Simulation summary

[r2SCAN+rVV10] tetragonal Pd4NiAl5 (space group P4/mmm, #123): density of electronic states g(E) within roughly 0.4 eV on either side of the Fermi level = 0.328 states/eV per atom
[rev-vdW-DF2] tetragonal Sc2AgGa2 (space group P4/mbm, #127), neutral H interstitial, 30-atom host supercell: density of electronic states g(E) within roughly 0.4 eV on either side of the Fermi level = 0.601 states/eV per atom
[HSE06] Hf8C3N3 (space group P-1): density of electronic states g(E) within roughly 0.4 eV on either side of the Fermi level = 0.372 states/eV per atom
[HSE06] rhombohedral CrNbCN (space group R3m, #160), neutral Nb-on-Cr antisite defect, 28-atom host supercell: density of electronic states g(E) within roughly 0.4 eV on either side of the Fermi level = 0.233 states/eV per atom, spin polarization ratio near the Fermi energy = -12.23 %, total spin magnetic moment of the cell = 11.91 Bohr magnetons, maximum atom-resolved spin moment = 2.382 Bohr magnetons
[PBEsol] monoclinic MnFe2Ni5 (space group C2/m, #12): density of electronic states g(E) within roughly 0.4 eV on either side of the Fermi level = 1.026 states/eV per atom, spin polarization ratio near the Fermi energy = -26.01 %, maximum atom-resolved spin moment = 3.040 Bohr magnetons
[r²SCAN] cubic TiCr2 (space group Fd-3m, #227), substitutional Mn impurity at the Cr site, 1 in every 16 substituted: density of electronic states g(E) within roughly 0.4 eV on either side of the Fermi level = 0.585 states/eV per atom
[vdW-DF2] trigonal Co7Ag5Cu2 (space group P3m1, #156): density of electronic states g(E) within roughly 0.4 eV on either side of the Fermi level = 0.744 states/eV per atom, spin polarization ratio near the Fermi energy = -60.62 %, maximum atom-resolved spin moment = 1.739 Bohr magnetons
[HSE06+D3(BJ)] trigonal TaSnS2Se2 (space group P-3m1, #164): density of electronic states g(E) within roughly 0.4 eV on either side of the Fermi level = 0.229 states/eV per atom